Calculated properties

Calculations on the etch step (*N)2(*NH)Hf(NH2) + HF(g) + H2O(g) → (*N)2(*NH)HfF + H2O(g) + NH3(g) (HF replacing NH2, with H2O as the proton's relay; Hf in place of the reacting Si atom; the site also has a dative bond to *NH) on NH2/NH-terminated β-Si3N4(0001) (6.0 NH2/nm², 6.0 NH/nm²) (periodic slab with a lateral area of 1.50 nm²) with r2SCAN+rVV10 (remark: the saddle covers only a later part of the step; the saddle may be that of another motion) yield a computed electronic gap of the thin slab model at the TS geometry, counting surface states of 3.76 eV. With HSE06-D3(BJ)//r2SCAN+rVV10, we obtain for the etch step (*O)3Si(OH) + HCOOH(g) → (*O)2Si(OCHO)(OH) + *OH (HCOOH breaking the Si-O back bond) on amorphous SiO2 with 4.1 OH per nm² (at the Si that starts bonded to O at 1.59, O at 1.62, O at 1.64 and O at 1.65 Å, whose 1.62 Å bond breaks, 1.45 nm² cell) (remark: one patch of a glass that a learned potential made; one site of one small amorphous model; the saddle may be that of another motion; the surface is metastable, as it has a lower form) a computed electronic gap of the thin slab model at the TS geometry, counting surface states of 7.15 eV. With HSE06-D3(BJ)//r2SCAN+rVV10, we obtain for the etch step (*Si)2(*SiH)SiBr + H2O(g) → (*Si)2SiBr(OH) + *SiH2 (H2O breaking the Si-Si dimer bond) on Si(100)-(2×1), with one H on each dimer atom (1.18 nm² cell) (remark: its k-points omit Γ, so the gap may be too wide) a computed Eg of the thin slab before reaction, surface states included of 2.10 eV, a pre-reaction highest occupied energy level of the slab with respect to vacuum of -5.72 eV, a slab LUMO energy vs. vacuum before the reaction step of -3.61 eV, a computed electronic gap of the thin slab model at the TS geometry, counting surface states of 2.13 eV and a computed HOMO–LUMO gap of the thin slab with the reaction products adsorbed, including surface states of 2.15 eV.